Calculated properties

* zinc-blende gallium monoarsenide (F-43m), gallium–nitrogen complex (Ga_As–N_As), charge +1, spin 1/2, about C1 symmetry, nucleus: As with 4 Ga at 2.44 to 2.46 Å, 4.06 Å from the atom with the most spin: hybrid DFT (HSE06) (remark: the isotropic part lacks core polarization; in a test radical the isotropic part was over 25% off the all-electron value) isotropic hyperfine coupling to arsenic-75 24.8 MHz, ⁷⁵As anisotropic HFCC (A∥ − A_iso)/2 13.0 MHz